DFT results

Within r2SCAN+rVV10, VSO4F3 (Pbcn) is found to have a mean atomic volume of 14.3 A^3/atom.

Within DFT (r2SCAN), NiCo3 (P63/mmc) is found to have a resistivity–mean free path product along the worst axis of 11.0 ×10⁻¹⁶ Ω m² and a transport spin polarization Pt of 77 %.

CdTeO4 (P2/c) was studied in DFT (r2SCAN), where its hull distance equals 12 meV/atom, its E_coh equals 3.63 eV/atom, its density equals 6.59 g/cm³ and its formation energy E_f calculated with spin–orbit coupling (SOC) equals -1.165 eV/atom.

Within r2SCAN+U, Mg14CoMnO16 (P4/mmm) is found to have an elastic modulus c11 of 301 GPa, an elastic modulus c12 of 101 GPa, an elastic modulus c13 of 100 GPa, an elastic modulus c33 of 303 GPa, an elastic modulus c44 of 144 GPa and an elastic modulus c66 of 144 GPa.

PtSc2Si3 (Fmmm) was studied in DFT (r2SCAN), where its elastic modulus c44 equals 77.6 GPa, its elastic modulus c55 equals 51.7 GPa and its elastic modulus c66 equals 47.1 GPa.

Within DFT (r2SCAN), Cu4Rh2La (I4/mmm) is found to have a number of electrons in occupied 3d states per Cu atom of 9.7 and a centroid of the occupied Cu 3d PDOS (EF = 0) of -2.99 eV.

Al2ZnPt2 (P-3m1) was studied in DFT (r2SCAN), where its number of electrons in occupied 5d states per Pt atom equals 9.2, its centroid of the occupied Pt 5d PDOS (EF = 0) equals -3.89 eV, its number of electrons in occupied 3d states per Zn atom equals 10, its centroid of the occupied Zn 3d PDOS (EF = 0) equals -7.45 eV, its number of electrons in occupied 3p states per Al atom equals 2.3 and its centroid of the occupied Al 3p PDOS (EF = 0) equals -3.90 eV.

TiMnO4 (P21/c) was studied in r2SCAN+U, where its effective mass of electrons equals 2.10 m0.

Mn8Bi3LaO20 (Pm) was studied in r2SCAN+U, where its E_f equals -2.02 eV/atom.

AuLuBa2O6 (Fm-3m) was studied in DFT (r2SCAN), where its mean atoms-in-molecules (AIM) charge on Ba equals 1.59 e, its mean atoms-in-molecules (AIM) charge on Lu equals 2.18 e, its mean atoms-in-molecules (AIM) charge on Au equals 1.73 e and its mean atoms-in-molecules (AIM) charge on O equals -1.18 e.

Ba2SrTeO6 (C2/m) was studied in DFT (r2SCAN), where its number of electrons in occupied 5p states per Ba atom equals 5.9, its band center ε_5p − E_VBM of occupied Ba states equals -10.73 eV, its number of electrons in occupied 5s states per Te atom equals 0.7, its band center ε_5s − E_VBM of occupied Te states equals -8.36 eV, its number of electrons in occupied 5p states per Te atom equals 1.2 and its band center ε_5p − E_VBM of occupied Te states equals -4.50 eV.

Ca4CN4 (Pnma) was studied in DFT (r2SCAN), where its electron density-of-states effective mass equals 0.59 m0, its CB effective density of states at 300 K equals 1.1e+19 cm⁻³, its gap to the next-higher conduction band equals 0.28 eV, its hole effective mass equals 4.3 m0, its valence-band density-of-states effective mass equals 7.9 m0 and its effective density of states in the valence band at 300 K equals 5.5e+20 cm⁻³.

Within DFT (r2SCAN), Pd6GeSi2 (P-62m) is found to have a G of 42.3 GPa, a modulus of elasticity in tension of 118 GPa, a Poisson's ratio of 0.39, a density of 9.78 g/cm³, an inverse volume compressibility of 178 GPa and a universal anisotropy index A^U of 2.9.

Within DFT (r2SCAN), V2Ba2TeO10 (Pbca) is found to have a r2SCAN Eg w/o SOC of 3.06 eV.

AlNi2Y (R-3m) was studied in DFT (r2SCAN), where its interband ε2 at 0.5 eV equals 41, its interband ε2 at 0.75 eV equals 29, its interband ε2 at 1 eV equals 19, its interband ε2 at 1.25 eV equals 18, its interband ε2 at 1.5 eV equals 17 and its interband ε2 at 2 eV equals 15.

BiSnCu (F-43m) was studied in DFT (r2SCAN), where its G equals 9.1 GPa, its modulus of elasticity in tension equals 26.2 GPa, its Poisson's ratio equals 0.43, its density equals 8.91 g/cm³, its inverse volume compressibility equals 67.0 GPa and its universal anisotropy index A^U equals 13.

Within r2SCAN+rVV10, ZrNp3Rb3S8 (R-3m) is found to have an electron density-of-states effective mass of 0.30 m0, a CB effective density of states at 300 K of 4e+18 cm⁻³, an energy separation to the next conduction band of the same spin of 0.24 eV, an energy separation to the opposite-spin conduction band minimum of 0.35 eV, a hole effective mass of 1.1 m0 and a valence-band density-of-states effective mass of 1.6 m0.

L21 MnCo2Si was studied in DFT (r2SCAN), where its elastic modulus c11 equals 354 GPa, its elastic modulus c12 equals 180 GPa and its elastic modulus c44 equals 168 GPa.

Within r2SCAN+rVV10, Ba3CeScS6 (R-3c) is found to have an electron eff. mass (ab plane) of 6.7 m0 and a conduction-band effective mass along c of 0.96 m0.

Fe15O16 (P1) was studied in r2SCAN+U, where its band-gap shift per unit pressure equals -15.4 meV/GPa, its calculated ∂Eg/∂(ln V) equals 2.33 eV, its calculated rate of change of the minimum vertical gap with the natural logarithm of volume equals 2.29 eV, its d ln M/d ln V equals 0.11 and its inverse volume compressibility equals 151 GPa.

Within DFT (r2SCAN), GaMnRu2 (P4/mmm) is found to have a number of electrons in occupied 4p states per Ga atom of 2.2 and a centroid of the occupied Ga 4p PDOS (EF = 0) of -3.99 eV.

U2Ca2O7 (P-1) was studied in r2SCAN+U, where its mean Ca Bader volume equals 12.3 Å3, its mean U Bader volume equals 15.7 Å3 and its mean O Bader volume equals 15.0 Å3.

CuSO4 (copper sulphate) (C2/c) was studied in DFT (r2SCAN), where its E_f equals -1.21 eV/atom. Experimentally, CuSO4 (orthorhombic, Pnma) has a formation enthalpy of -769.9 kJ/mol (298 K).

Within DFT (r2SCAN), Pd8BiTe2 (C2/m) is found to have a minimum palladium–tellurium bond distance d_min of 2.60 Å and a minimum palladium–bismuth bond distance d_min of 2.81 Å.